rev-vdW-DF2 run on AgAuNiSb [P3m1, trigonal] finished: ΔHf = 0.19 eV/atom
DFT-PBEsol run on Sr₂Cr₃As₂O₂ [I4/mmm, tetragonal], spins alternating (100) planes finished: DOS within ~0.4 eV of EF = 0.517 states/eV per atom, energy relative to the FM-initialized state = -129.0 meV per Cr atom
DFT-r2SCAN run on Ag₄Si₂TeSe₅ [Cm, monoclinic] finished: atomic volume = 25.7 Å^3/atom
DFT (LDA) run on Cs₂LiInCl₆ [Fm3̄m, cubic], on the lattice of Cs2LiFeCl6 finished: calculated minimum direct band gap = 2.714 eV
PET-OMat-S (machine-learned potential) run on Mg₃GeS₂Se₂ [Cmmm, orthorhombic] finished: GH = 41.97 GPa, E_VRH = 103.7 GPa, Poisson's ratio from the Hill-averaged bulk and shear moduli = 0.235, polycrystalline longitudinal elastic wave velocity vl = 5.652 km/s, isotropic aggregate VS = 3.325 km/s, ΘD (elastic) = 403.5 K
DFT-PBEsol run on Cu₂HgSiSeS₂Te [Cm, monoclinic], +1% uniaxial strain along [001] finished: atomic volume = 21.7 Å^3/atom
DFT-r2SCAN run on Li2MgSn [F-43m] finished: atomic volume = 19.5 Å^3/atom
N12-SX run on ordered GeSe₀.₅Te₀.₅, freestanding sheet (remark: doubtful: it relaxed to a cell whose proportions differ from the given one's by over 8%) finished: calculated Eg = 1.28 eV
HISS+SOC run on Cd₃Zn₂Se₄Te [R3m, rhombohedral] finished: average electron effective mass = 0.12 m0
HSE03 run on W₂RuPt [P4/mmm, tetragonal] finished: calculated Eg = 0.00 eV
DFT-r2SCAN run on ordered Mg₀.₅Cd₀.₅Se [P4̄m2, tetragonal] finished: incompressibility = 50 GPa
rev-vdW-DF2 run on HfSnPtTe₆ [P3m1, trigonal] finished: atomic volume = 29.2 Å^3/atom
CHGNet 0.3.0+D3(BJ) (machine-learned potential) run on C₁₄H₄S₁₂ [P1̄, triclinic], at 6 GPa finished: lowest ω_opt(Γ) (< 0 if imaginary) = 37.30 cm⁻¹
HSE06+D3 run on Si2SSe3 [C2/m], C2/m order with 50% unlike pairs finished: atomic volume = 29.2 Å^3/atom
MN15-L run on Sr₂MoO₅ [I4mm, tetragonal], on the lattice of Ba2MoO5 finished: calculated Eg = 2.91 eV
AK13 run on Ga₄AlSb₂As₃ [Imm2, orthorhombic] finished: harmonic average of the effective mass of holes over crystal directions = 0.171 m0
DFT-PBEsol run on NaAgSe [Cmme, orthorhombic] finished: average electron effective mass = 0.38 m0
DFT-PBEsol run on Y₃Cu₃SeS₅ [P31m, trigonal] finished: ΔHf = -1.41 eV/atom
N12 run on ordered SnS₀.₂Te₀.₈ [R3̄m, rhombohedral] finished: ΔHf = -0.27 eV/atom
DFT-PBEsol run on ZrTaV4 [Cm] finished: atomic volume = 15.3 Å^3/atom
HLE16 run on CdBi₂S₄ [R3̄m, rhombohedral] finished: calculated minimum direct band gap = 1.737 eV
DFT-HSE06 run on Si₃C₄ [C2/m, monoclinic] finished: atomic volume = 9.9 Å^3/atom
PET-MAD-S 1.6 (machine-learned potential) run on Mg₃SnSe₂Te₂ [R3m, rhombohedral] finished: GH = 30.32 GPa, E_VRH = 76.22 GPa, C11 = 90.05 GPa, C12 = 33.52 GPa, C13 = 32.62 GPa, C33 = 92.86 GPa
AM05 run on W₅As₄ [I4/m, tetragonal], on the lattice of W5P4 finished: DOS within ~0.2 eV of EF = 0.361 states/eV per atom
DFT-r2SCAN run on EuNi₂In₂ [C2/m, monoclinic] finished: calculated Eg = 0.00 eV
DFT-r2SCAN run on UNi₄Al [F4̄3m, cubic] finished: DOS within ~0.2 eV of EF = 1.235 states/eV per atom
DFT-HSE06 run on Hf₂N₂Se [P6₃/mmc, hexagonal], +1.6% biaxial strain in the (0001) plane finished: calculated Eg = 1.46 eV
vdW-DF run on SrCaZnP₂ [Cmc2₁, orthorhombic] finished: calculated Eg = 1.03 eV
DFT-PBEsol run on MnPdN₂ [I4̄2d, tetragonal] finished: DOS within ~0.2 eV of EF = 0.748 states/eV per atom
HSEsol run on D019 WCo₃ [P6₃/mmc, hexagonal], +1.2% biaxial strain in the (0001) plane finished: DOS within ~0.2 eV of EF = 0.248 states/eV per atom, spin polarization near EF = -11.59 %, maximum spin magnetic moment on a single atom = 1.129 Bohr magnetons
MS1 run on Y₂STeH₂ [P3̄m1, trigonal] finished: harmonic average of the effective mass of holes over crystal directions = 0.412 m0
OFR2 run on Fe₂WMoS₈ [Imm2, orthorhombic] finished: magnetic moment = 0.24 μB per atom